First-principles data

| Compound | Space group | Functional | Result |
|---|---|---|---|
| Ta4Zn5 | I4/mmm | r2SCAN meta-GGA | elastic constant C11 210 GPa; elastic constant C12 88.6 GPa; elastic constant C13 132 GPa; elastic constant C33 229 GPa; elastic constant C44 113 GPa; elastic constant C66 80.9 GPa |
| tetragonal Zn2Sc5Te | I4/mcm, No. 140 | r2SCAN meta-GGA | ⟨V_Bader⟩(Sc) 14.3 Å3; ⟨V_Bader⟩(Zn) 28.8 Å3; ⟨V_Bader⟩(Te) 37.9 Å3 |
| SmIrGe2 | Immm | r2SCAN meta-GGA | number of electrons in occupied 4p states per Ge atom 2.7; mean energy of the filled germanium 4p states measured from the Fermi level -3.30 eV |
| tetragonal GaBaAsF | P4/nmm, No. 129 | r2SCAN meta-GGA | imaginary part of the interband dielectric function at 0.5 eV 0.23; imaginary part of the interband dielectric function at 0.75 eV 0.18; imaginary part of the interband dielectric function at 1 eV 0.25; imaginary part of the interband dielectric function at 1.25 eV 2.0; imaginary part of the interband dielectric function at 1.5 eV 2.6; imaginary part of the interband dielectric function at 2 eV 8.0 |
| BaSr2Ca | Fm-3m | r2SCAN meta-GGA | mean Bader effective charge QB of Ba 0.44 e; mean Bader effective charge QB of Sr 0.50 e; mean Bader effective charge QB of Ca -1.43 e |
| CaAgAuAl2 | Imm2 | r2SCAN meta-GGA | mean Bader effective charge QB of Ca 1.43 e; mean Bader effective charge QB of Ag -0.98 e; mean Bader effective charge QB of Au -2.03 e; mean Bader effective charge QB of Al 0.79 e |
| hexagonal InSrSi | P6_3/mmc, No. 194 | r2SCAN meta-GGA | number of electrons in occupied 5s states per In atom 1.2; mean energy of the filled indium 5s states measured from the Fermi level -6.39 eV; number of electrons in occupied 5p states per In atom 2.4; mean energy of the filled indium 5p states measured from the Fermi level -3.07 eV; number of electrons in occupied 3p states per Si atom 3.4; mean energy of the filled silicon 3p states measured from the Fermi level -2.64 eV |
| tetragonal AlCr2Si3 | P4mm, No. 99 | r2SCAN meta-GGA | imaginary part of the interband dielectric function at 0.5 eV 19; imaginary part of the interband dielectric function at 0.75 eV 13; imaginary part of the interband dielectric function at 1 eV 8.9; imaginary part of the interband dielectric function at 1.25 eV 8.8; imaginary part of the interband dielectric function at 1.5 eV 8.5; imaginary part of the interband dielectric function at 2 eV 11 |
| tetragonal AgPaSbN | P4/nmm, No. 129 | r2SCAN meta-GGA | ⟨V_Bader⟩(Pa) 18.8 Å3; ⟨V_Bader⟩(Ag) 19.1 Å3; ⟨V_Bader⟩(Sb) 28.5 Å3; ⟨V_Bader⟩(N) 11.9 Å3 |
| tetragonal NpTl2F6 | P4_2/mnm, No. 136 | r²SCAN+U | number of electrons in occupied 5f states per Np atom 3.6; occupied Np 5f band center relative to the valence band maximum -0.94 eV; number of electrons in occupied 2p states per F atom 5.5; occupied F 2p band center relative to the valence band maximum -3.82 eV |
| Cu12GaAl3 | P4/mmm | r2SCAN meta-GGA | mean Bader effective charge QB of Cu -0.42 e; mean Bader effective charge QB of Ga 0.23 e; mean Bader effective charge QB of Al 1.61 e |
| tetragonal Al4ZnCu3Ca2 | P-4m2, No. 115 | r2SCAN meta-GGA | worst-axis ρ0λ 16.7 ×10⁻¹⁶ Ω m² |
| tetragonal Au2AgPt | P4/mmm, No. 123 | r2SCAN meta-GGA | average volume per atom 16.8 Å3/atom |
| monoclinic Ir4Ge5 | P2_1/m, No. 11 | r2SCAN meta-GGA | elastic constant C44 72.8 GPa; elastic constant C55 84.1 GPa; elastic constant C66 76.6 GPa; elastic constant C15 5.3 GPa; elastic constant C25 2.3 GPa; elastic constant C35 1.9 GPa |
| monoclinic KSbO2 | C2/c, No. 15 | HSE06 hybrid DFT | calculated min. direct gap 2.93 eV; calculated Eg^SOC 2.93 eV; calculated direct band gap with SOC 2.93 eV |
| hexagonal Al2In3Ti3 | P-62m, No. 189 | r2SCAN meta-GGA | enthalpy of formation -0.27 eV/atom |
| orthorhombic magnesium orthogermanate | Imma, No. 74 | r2SCAN meta-GGA | shortest Ge–O bond length 1.85 Å; shortest Mg–O bond length 1.94 Å |
| monoclinic Pu5Cr2S12 | C2/m, No. 12 | HSE06 hybrid DFT | calculated electronic band gap 0.71 eV |
| Ba2HgSn | Fm-3m | r2SCAN meta-GGA | ratio of bulk to shear moduli (K/G) 1.48; longitudinal wave velocity 2.85 km/s; vt 1.70 km/s; mean sound velocity vm 1.88 km/s; θD 167 K; κL,min 0.31 W/m-K |
| ScTaRu | Cmcm | r2SCAN meta-GGA | mean Bader effective charge QB of Sc 1.49 e; mean Bader effective charge QB of Ta 0.20 e; mean Bader effective charge QB of Ru -1.69 e |
| tetragonal In6Rh4La | I-42m, No. 121 | r2SCAN meta-GGA | number of electrons in occupied 5d states per La atom 2.1; mean energy of the filled lanthanum 5d states measured from the Fermi level -2.26 eV; number of electrons in occupied 4f states per La atom 0.2; mean energy of the filled lanthanum 4f states measured from the Fermi level -1.30 eV; number of electrons in occupied 4d states per Rh atom 8.4; mean energy of the filled rhodium 4d states measured from the Fermi level -2.03 eV |
| CuPt-type GaInP2 | - | r2SCAN meta-GGA | energy offset between the first and second valence bands 0.00 eV |
| cubic double perovskite CrSr2SbO6 | - | r²SCAN+U | magnetic moment 0.00 μB per atom |
| monoclinic trinickel bis(arsenate) | - | r²SCAN+U | slope of Eg versus pressure 8.0 meV/GPa; calculated band gap volume deformation potential -1.07 eV; calculated aV (lowest direct gap) -1.05 eV; d ln M/d ln V 0.03; K 134 GPa |
| hexagonal Tl2Pd4EuCa | P-6m2, No. 187 | r2SCAN meta-GGA | imaginary part of the interband dielectric function at 0.5 eV 106; imaginary part of the interband dielectric function at 0.75 eV 56; imaginary part of the interband dielectric function at 1 eV 29; imaginary part of the interband dielectric function at 1.25 eV 16; imaginary part of the interband dielectric function at 1.5 eV 11; imaginary part of the interband dielectric function at 2 eV 9.4 |
| Hf3Zr3MnSn2 | P-62m | r2SCAN meta-GGA | saturation magnetization 0.17 T; DOS spin polarization at EF 36 % |
| monoclinic Li2WP2O8 | P2_1/c, No. 14 | r²SCAN+U | effective valence band density of states (300 K) 1.9e+20 cm⁻³; spacing between the uppermost valence band and the next one of like spin 0.00 eV; energy separation between the spin-up and spin-down valence-band maxima 1.53 eV |
| stannite copper manganese tin selenide | I-42m, No. 121 | r2SCAN meta-GGA | average on-site plus induced spin moment μs per Mn 5 μB |
| monoclinic Mg2CaSrCl8 | P2/m, No. 10 | r²SCAN+rVV10 shifted to the HSE06 gap | static index of refraction (electronic only) 1.69; high-frequency relative permittivity 2.86; optical constant n at 589 nm 1.71; static electronic birefringence 0.020; birefringence at 589 nm 0.021; constringence 48 |
| orthorhombic NiFeTa2 | Amm2, No. 38 | r2SCAN meta-GGA | magnetic moment 0.00 μB per atom |
| trigonal ZnRh3Sc2 | P-3m1, No. 164 | r2SCAN meta-GGA | shortest Sc–Rh bond length 2.61 Å; shortest Rh–Zn bond length 2.68 Å |
| hexagonal Fe3SrGe2 | P6_3/mmc, No. 194 | r2SCAN meta-GGA | volume-normalized absorption cross section of a small nanosphere in water (400–700 nm) 23 μm²/μm³; volume-normalized absorption cross section of a small nanosphere in water (700–1350 nm) 6.3 μm²/μm³ |